Calculated properties

crystal & case & method & remark & C 1s core-level binding energy (CLBE, from the surface's pre-adsorption vacuum level, aligned to one measured peak) [eV] \\
\hline
TMS-functionalized α-cristobalite SiO2(101) with 2.4 O-TMS and 2.4 OH per nm² & C atom (in a molecule with no bond to the surface; bonded to 3 H and C; one of 3 alike) of intact adsorbed tBuCOOH, coverage 0.61 per nm² & r²SCAN ΔSCF on r²SCAN+rVV10 geometries & its lab check passed, but had no case like this; one of several forms of this termination; at best metastable, as a reacted form is lower & 289.85 \\
OH-terminated m-HfO2(001) (7.6 bridging OH nm⁻²) & C atom (bonded to 3 H and N; one of 2 alike) of intact adsorbed HNMe2, coverage 0.95 per nm² & PBEsol ΔSCF on r²SCAN+rVV10 geometries & its lab check passed, but had no case like this & 290.53 \\
OH-terminated amorphous Al2O3 (7.2 OH nm⁻²) & C atom (bonded to N and 3 C; one of 2 alike) of intact adsorbed W(NtBu)2(NMe2)2, coverage 0.45 per nm² & PBEsol ΔSCF on r²SCAN+rVV10 geometries & its lab check passed, but had no case like this; one small patch, and a learned potential made the glass; the surface is metastable, as it has a lower form; at best metastable, as a reacted form is lower & 291.17 \\